Computed values

monoclinic Al6AsP3Sb2 (C2)
functional: PBEsol
mean atomic volume: 23.5 Å³ per atom